DFT results

triclinic V4O3F9 (P1) | r²SCAN+U | hole effective mass mh* at 4° from [010] 4.7 m_e | hole effective mass mh* at 3° from [100] 20 m_e
tetragonal magnesium manganese sulfide (MgMn2S4) (I41/amd) | r2SCAN | conduction-band effective mass parallel to the ab plane 0.53 m_e | electron m* (∥ c) 0.87 m_e
tetragonal Sr2Cu2CoO2S2 (I4/mmm) | r²SCAN shifted to the HSE06 gap | refractive index at 589 nm (E ⊥ c) 2.52 | RI at 589 nm (along c) 2.53
orthorhombic C4H4Br2O2 (Pbca) | r²SCAN+rVV10 shifted to the HSE06 gap | direct absorption edge (α = 1 μm⁻¹) 3.37 eV | calculated offset of the absorption onset above the band gap 0.10 eV | direct absorption edge (α = 10 μm⁻¹) 6.27 eV | optical absorption coefficient for vertical transitions at a wavelength of 589 nm 0.00 per μm | ideal solar cell efficiency for a 0.5 μm thick absorber with direct absorption only 1.4 %
orthorhombic lithium indium chloride (LiIn3Cl4) (Pmn21) | r²SCAN+rVV10 | ΔHf -1.25 eV atom⁻¹
tetragonal rubidium thallium tantalum selenide (Rb2TlTaSe4) (I-42m) | r²SCAN+rVV10 | minimum Ta–Se interatomic distance 2.41 Å | minimum Tl–Se interatomic distance 3.14 Å | minimum Rb–Se interatomic distance 3.39 Å
trigonal PrGeBO5 (P31) | r2SCAN | conduction-band effective mass parallel to the ab plane 0.52 m_e | electron m* (∥ c) 0.59 m_e
tetragonal Hf-Rh-Pd-Ga compound HfRhPdGa (I-4m2) | r2SCAN | Ga 4s orbital occupancy per atom 1.1 | normalized first moment of the occupied Ga 4s projected density of states about EF -7.45 eV | Ga 4p orbital occupancy per atom 2.4 | normalized first moment of the occupied Ga 4p projected density of states about EF -3.70 eV
rhombohedral La-Ir-Au compound La8Ir4Au (R-3m) | r2SCAN | cell volume per atom 33.5 Å³/atom
orthorhombic francium rubidium platinum oxide (FrRb2PtO4) (Immm) | r2SCAN | magnitude of the Pt spin magnetic moment with spin-orbit coupling 0.82 μ_B | magnitude of the O spin magnetic moment with spin-orbit coupling 0.38 μ_B
monoclinic Zr-Cu-Zn compound ZrCuZn3 (P21/m) | r2SCAN | absorption cross section per particle volume (C_abs/V) for a small sphere immersed in water, 400 to 700 nm 16 μm²/μm³ | absorption cross section per particle volume (C_abs/V) for a small sphere immersed in water, 700 to 1350 nm 5.2 μm²/μm³
Pd7Pt2Ga2 (Imm2) | r2SCAN | Ga 4p orbital occupancy per atom 2.0 | normalized first moment of the occupied Ga 4p projected density of states about EF -3.79 eV